Simulation summary

- Co2FeSi (Fm-3m), Ru substituting for Co, 1 in 16: OFR2 (remark: doubtful) total spin magnetic moment of the cell 44.25 Bohr magnetons
- ilmenite-type ZnSiO3 (R-3, no. 148): WC calculated maximum bandgap in the neighbourhood of the Fermi energy 3.926 eV, calculated gap between the highest occupied and lowest unoccupied levels 3.926 eV
- monoclinic PtNi6Zn2 (C2/m, no. 12), (100) surface, 7.6 Å thick: PBEsol+DMFT largest screened d-shell local moment in the paramagnetic phase 0.720 Bohr magnetons, instantaneous d-shell moment (maximum over sites) 1.034 Bohr magnetons, ratio of the quasiparticle effective mass to the band mass 3.243
- orthorhombic Ni3Ge2 (Pmma, no. 51): DFT-r2SCAN cell parameter a 4.943 angstrom, unit cell dimension b 3.789 angstrom, lattice constant c 6.681 angstrom, density 8.529 g/cm^3, mean nearest-neighbour distance 2.375 angstrom, shortest interatomic distance 2.322 angstrom
- awaruite (Ni3Fe): DFT (LDA) DOS within ~0.4 eV of EF 0.932 states/eV per atom, spin polarisation of the electronic states near the Fermi level -57.81 %, maximum spin magnetic moment on a single atom 2.733 Bohr magnetons; vs experimental value: ordered moment = 3.1 μB (single crystal, for Fe, 300 K, atomically ordered, neutron scattering)
- trigonal Ir2BiO6 (P-31m, no. 162), (11-20) surface, 7.9 Å thick: HISS (remark: not the ground state) calculated energy gap 0.00 eV
- wurtzite-stannite Cu2HgSiS4, Zn_{Hg}, 1-in-4 replacement: DFT-PBEsol calculated maximum bandgap in the neighbourhood of the Fermi energy 0.691 eV, calculated gap between the highest occupied and lowest unoccupied levels 0.691 eV
- Pt6Zn8Al (R-3): PET-OMAD-S (machine-learned potential) elastic tensor component C44 27.13 GPa, ν_VRH 0.375, vL (polycrystal) 4.004 km s⁻¹, shear sound speed (polycrystalline) 1.791 km s⁻¹, elastic Debye temperature θD 239.7 K
- MgAu2Zn (Immm): DFT-r2SCAN DOS within ~0.4 eV of EF 0.232 states/eV per atom
- tetragonal Ba2Mg4Sn3Sb (P-4m2, no. 115), Ar_{i}⁰, 30 atoms per supercell, pure elements as reference: DFT-HSE06 (remark: doubtful: it includes the strain energy of another functional's geometry) E_f 3.81 eV
- monoclinic Cs2HfCl4Br2 (C2/m, no. 12), (001) surface, 12.2 Å thick: DFT-PBEsol specific surface energy 0.04 J/m2
- Cu3AgSb4 (Cm): DFT-HSE06 calculated energy gap 0.00 eV
- monoclinic Rb3KZn2Ge2 (Pm, no. 6), Ba_{Rb} (site 3 of 3), 1-in-12 replacement: MS-PBEl (remark: doubtful) total spin magnetic moment of the cell 0.232 Bohr magnetons, maximum spin magnetic moment on a single atom 0.007 Bohr magnetons
- cubic MnCu3N (Pm-3m, no. 221): optB86b-vdW (remark: doubtful: it includes the strain energy of another functional's geometry) mixing energy relative to Cu4N and Mn4N in the Pm-3m structure 237.2 meV/atom
- triclinic Ga3AlAsSb3 (P1, no. 1), V_{Sb}⁰ (site 2 of 3), 32 atoms per supercell, pure elements as reference: DFT-HSE06 (remark: doubtful: it includes the strain energy of another functional's geometry) E_f 3.42 eV
- TiTaAl (P63/mmc): PET-OMat-S (machine-learned potential) mean atomic volume 16.7 Å³/atom